{"formula": "Ag₂In₂S₃O", "sg": "#6", "xc": "DFT-PBEsol", "calculated band gap [eV]": 0.55}
{"formula": "VMoB₂", "sg": "#26", "xc": "DFT-HSE06", "calculated band gap [eV]": 0.00}
{"formula": "ordered PtS₁.₂₅Te₀.₇₅", "sg": "#6", "case": "isolated sheet, 2 layers", "xc": "r²SCAN+D3(BJ)", "calculated band gap [eV]": 0.00}
{"formula": "K₃WS₄", "sg": "#217", "case": "(001) surface, 11.4 Å film", "xc": "DFT-HSE06", "calculated band gap [eV]": 0.00}
{"formula": "BeCd₂ZnS₄", "sg": "#160", "case": "(112̄0) surface, 3.8 Å film", "xc": "DFT-HSE06", "calculated band gap [eV]": 3.71}
{"formula": "ordered Ba₀.₅Sr₀.₅Te", "sg": "#166", "case": "(101̄0) surface, 8.3 Å film", "xc": "HSE03", "calculated band gap [eV]": 1.24}
{"formula": "ZrSnS₄", "sg": "#74", "case": "(110) surface, 7.7 Å film", "xc": "HSE03", "calculated band gap [eV]": 1.54}
{"formula": "ordered Mg₀.₂Hg₀.₈Se₀.₆S₀.₂Te₀.₂", "sg": "#20", "xc": "DFT-r2SCAN", "calculated band gap [eV]": 0.00}
{"formula": "Sc₄S₄Se", "sg": "#2", "xc": "DFT-PBEsol", "calculated band gap [eV]": 0.00}
{"formula": "SrCuGaN", "sg": "P4/nmm", "xc": "DFT-PBEsol", "calculated band gap [eV]": 0.00}
{"formula": "BaMg₂Bi₂", "sg": "#139", "case": "(101) surface, 13.2 Å film", "xc": "HISS", "calculated band gap [eV]": 1.23}
{"formula": "Y₄Ag₂ZnAl", "sg": "#166", "case": "(101̄0) surface, 5.8 Å film", "xc": "rev-vdW-DF2", "calculated band gap [eV]": 0.00}
{"formula": "TiNbGe", "sg": "P4/nmm", "case": "(101) surface, 9.7 Å film", "xc": "DFT-HSE06", "calculated band gap [eV]": 0.00}
{"formula": "Ga2BP3", "sg": "P3m1", "case": "(11-20) surface, 7.3 Å film", "xc": "TM", "calculated band gap [eV]": 0.99}
{"formula": "RbNa2As", "sg": "Pmmn", "xc": "DFT-r2SCAN", "calculated band gap [eV]": 0.44}
{"formula": "Ta₅Cu", "sg": "#12", "case": "(110) surface, 9.6 Å film", "xc": "DFT-HSE06", "calculated band gap [eV]": 0.00}
{"formula": "PdAuSn", "sg": "#107", "case": "(110) surface, 10.0 Å film", "xc": "HSE12s", "calculated band gap [eV]": 0.00}
{"formula": "YSc2Al6", "sg": "P6/mmm", "case": "(10-10) surface, 20.1 Å film", "xc": "DFT-HSE06", "calculated band gap [eV]": 0.00}
{"formula": "Co₃Zn", "sg": "#166", "case": "(101̄0) surface, 6.5 Å film", "xc": "HSEsol", "calculated band gap [eV]": 0.00}
{"formula": "Pd₅Cu₂Sb", "sg": "#139", "case": "(100) surface, 10.1 Å film", "xc": "r²SCAN+SOC", "calculated band gap [eV]": 0.00}
{"formula": "Hf₃Si₂", "sg": "#127", "case": "(101) surface, 6.4 Å film", "xc": "DFT-HSE06", "calculated band gap [eV]": 0.00}
{"formula": "ordered Hf₀.₂Ti₀.₈N", "sg": "#139", "case": "(110) surface, 4.3 Å film", "xc": "DFT-PBEsol", "calculated band gap [eV]": 0.00}
{"formula": "ordered Na₀.₂₅Li₀.₇₅HSe", "sg": "#3", "xc": "DFT-HSE06", "calculated band gap [eV]": 3.83}
{"formula": "TeSO₄", "sg": "#46", "xc": "DSH", "calculated band gap [eV]": 5.30}
{"formula": "La3Ga5SnO14", "sg": "P321", "xc": "DFT-r2SCAN", "calculated band gap [eV]": 4.07, "expt.": "band gap = 4.6 eV (langasite family)"}
{"formula": "SrVZnF₆", "sg": "#149", "xc": "DFT-HSE06", "calculated band gap [eV]": 2.80}
{"formula": "Mg2SiGePAs3", "sg": "P1", "xc": "PBEsol+D3(BJ)", "calculated band gap [eV]": 1.19}
{"formula": "Ag₂Cu₃Al₈", "sg": "#65", "case": "(110) surface, 20.5 Å film", "xc": "DFT-r2SCAN", "calculated band gap [eV]": 0.00}
{"formula": "ordered Cd₀.₇₅Zn₀.₂₅S₀.₇₅Se₀.₂₅", "sg": "#25", "xc": "GLLB-SC", "calculated band gap [eV]": 2.06}
{"formula": "TlMnSbI6", "sg": "P312", "xc": "r²SCAN+rVV10", "calculated band gap [eV]": 2.25}
{"formula": "AgPd₇", "sg": "#12", "xc": "DFT-PBEsol", "calculated band gap [eV]": 0.00}
{"formula": "Hf₅CuZn₄", "sg": "#123", "case": "(101) surface, 9.5 Å film", "xc": "HSEsol", "calculated band gap [eV]": 0.00}